Calculated properties

a-SiO2 (4.1 OH/nm²), reaction O-H* + TiI4 → O-TiI3* + HI, surface cell area 1.45 nm², p = 10 Pa
functional: transition-state theory on optB88-vdW//r²SCAN+rVV10
remark: r2SCAN+rVV10 missed its lab check on sticking probabilities; a lower path may exist; one patch of a glass that a learned potential made; the slab has a lower form
Arrhenius activation energy for reaction from the adsorbed state (250 °C): 0.23 eV
log10[k(250 °C)/s⁻¹] for the adsorbed precursor state reacting: 10.1
log10 of the back-reaction rate constant in s⁻¹ at 250 °C: 6.5
log10 of the reactive sticking probability at 250 °C: -1.1

gas-phase dissociation RhCp(C2Me2)⁺ → Rh(C2Me2) + Cp⁺, C2Me2: 2-butyne
functional: ωB97M-V//ωB97X-D3(BJ)
remark: not checked against measurements
fragmentation energy at 0 K: 5.10 eV

a-In–Ga–Zn–O with cation ratio In:Ga:Zn = 4:1:1, O atom (bonded to 3 In; 2.96 Å from the defect) at interstitial H (charge +1; as a hydroxyl; nearest metals In at 2.4 Å, In at 2.6 Å, In at 2.7 Å, Zn at 2.7 Å and In at 3.1 Å)
functional: LAK on r²SCAN geometries
remark: such values missed their lab check; a learned potential made the glass
C_Q(¹⁷O): 4.42 MHz

wurtzite AlN with Sc on 50% of the cation sites, with the dopants filling whole columns along c, stress-free, Al24Sc24N48 cell, lowest unconstrained path found for polarization reversal in 48 formula units
functional: HSE06 on r²SCAN+rVV10 geometries
remark: not checked against measurements
energy barrier to polarisation reversal, ΔE_b: 31.1 meV per formula unit

4H-silicon carbide in No. 186, La_Si, 4H, Si(k) site, q = -1, defect concentration 1×10²⁰ cm⁻³, free-carrier scattering neglected, directionally averaged
functional: r²SCAN + T-matrix and Boltzmann transport
remark: this method missed its lab check on dopants that give free carriers; the defect's scattering is probably a little low
LTC at room temperature with a 20 nm boundary MFP: 24.6 W/mK
LTC at room temperature with a 100 nm boundary MFP: 51.1 W/mK
LTC at room temperature with a 1000 nm boundary MFP: 77.1 W/mK

dissociative electron attachment to gas-phase AsCl2(NCO) yielding AsCl(NCO)⁻ + Cl
functional: CCSD(T)//ωB97X-D3(BJ)
remark: not checked against measurements
thermochemical onset at 0 K: 1.28 eV

the intermediate in the aqueous oxidation of the Si-Ge bond of Si(GeH3)(OH)2-GeH3 (a cluster model of SiGe) by peracetic acid, 3 further explicit waters, etchant at 1 mol/L, multistep oxidation; at this point: adduct
functional: ωB97M-V/SMD//B3LYP-D4
Wiberg bond index of the Si–Ge bond to the leaving group: 0.88
net atomic charge of the silicon centre from intrinsic atomic orbitals: 1.18 e
IAO atomic charge on the departing Ge atom: 0.13 e

cleavage of an isolated Al(CF3)⁻ ion into Al⁻ and neutral CF3
functional: ωB97M-V//ωB97X-D3(BJ)
remark: not checked against measurements
fragmentation energy at 0 K: 3.40 eV

2H-MoTe2 (monolayer, free-standing), defect: N2_Te
functional: r²SCAN+rVV10
remark: a lower bound, as the guest's own compounds aren't counted; not checked against measurements
defect formation energy in the neutral charge state, Mo-rich limit, N2 gas as the N reservoir: 2.09 eV
defect formation energy in the neutral charge state, Te-rich limit, N2 gas as the N reservoir: 2.42 eV

gaseous GeH(NMe2)2, name: bis(dimethylamido)hydridogermanium
functional: ωB97M-V without VV10//ωB97X-D3(BJ)
remark: not checked against measurements
static electronic polarizability (α_xx + α_yy + α_zz)/3: 16.7 Å³

corundum (alumina), Sb_Al, total magnetic moment 0 μB for q = 0 and 1 μB for q = -1
functional: HSE06
mass-weighted lattice relaxation ΔQ between the 0 and -1 charge states: 4.08 amu^½ Å
largest single-atom relaxation between charge states 0 and -1: 0.34 angstrom

Cd grain-boundary diffusion in fcc Cu along the Σ5 (310)[001] symmetric tilt boundary
functional: r2SCAN
remark: this method missed its lab check
Q ∥ [1-30] (incl. any defect formation): 1.72 eV

O in place of one Rh atom 1.8 Å below the Rh(100) surface, O relaxes off the site
functional: rev-vdW-DF2
remark: metastable, as the impurity lies over 1 eV lower away from the site
signed vertical distance of O above the clean slab's top atoms: -2.45 angstrom
off-centre displacement of the oxygen atom: 1.04 angstrom
nearest O–Rh separation: 1.98 angstrom
O Bader charge: -0.74 e
maximum host-atom displacement: 0.11 angstrom

wurtzite AlN in P63mc, interstitial O, in its lowest form at each charge
functional: HSE06
remark: not checked against measurements
formation enthalpy change ΔH_f of the defect (q = -2, E_F = E_VBM) at -1.5% hydrostatic volumetric strain: 209 meV
formation enthalpy change ΔH_f of the defect (q = -2, E_F = E_VBM) at +1.5% hydrostatic volumetric strain: -211 meV
change in defect formation energy at -2% biaxial strain in the (001) plane for charge state -2, with the Fermi level at the VBM: 735 meV
change in defect formation energy at +2% biaxial strain in the (001) plane for charge state -2, with the Fermi level at the VBM: -777 meV
change in defect formation energy at -1% strain under uniaxial stress along [100] for charge state -2, most favorable orientation, Fermi level at the VBM: 139 meV
change in defect formation energy at +1% strain under uniaxial stress along [100] for charge state -2, most favorable orientation, Fermi level at the VBM: -144 meV

the gas-phase dissociative electron attachment e⁻ + Et2S → CH3CH2SCH2⁻ + CH3, parent molecule: diethyl sulfide
functional: r²SCAN-D4//ωB97X-D3(BJ)
remark: not checked against measurements
thermochemical onset at 0 K: 2.61 eV

gas-phase dissociative electron attachment e⁻ + P(NMe2)2 → P(NMe2) + NMe2⁻
functional: r²SCAN-D4//ωB97X-D3(BJ)
remark: not checked against measurements
thermochemical onset at 0 K: 2.23 eV